DFT results

r2SCAN+U+rVV10 gives BiFeO₄ (310) in I4₁md (remark: may be polar) a surface energy of 1.31 J/m².
r²SCAN gives TaIrSi (111) in F4̄3m (remark: may be polar) a surface energy of 2.38 J/m².
r²SCAN predicts that NaWO₃ (010) in Cmcm has a surface energy of 0.46 J/m².
r²SCAN predicts that Zr₉O₂N₄ (101̄3) in P3̄c1 has a surface energy of 2.09 J/m².
r²SCAN gives K₂Ba₃Zr₂Nb₁₄O₂₃F₂ (001) in I4/mmm a surface energy of 0.21 J/m².
r2SCAN+rVV10 predicts that NaSbTe₂ (101̄1) in P3̄m1 (remark: may be polar) has a surface energy of 0.71 J/m².
r²SCAN predicts that PdCu₄₇Ge₆ (0001) in P6̄ has a surface energy of 1.19 J/m².
r²SCAN gives Sc₄RhSn₄ (115̄) in C2/m a surface energy of 0.94 J/m².
r²SCAN gives Ra₂InSb₂F (100) in P4₂/mcm a surface energy of 0.43 J/m².
r2SCAN+rVV10 gives Cs₃MgI₅ (102) in I4/mcm a surface energy of 0.23 J/m².
r²SCAN gives InGa₄Sb₅ (530) in Cmc2₁ a surface energy of 0.46 J/m².
r²SCAN gives BaIr₂Ga₄Ge (001) in I4/mcm (remark: perhaps lowered by a distortion) a surface energy of 0.74 J/m².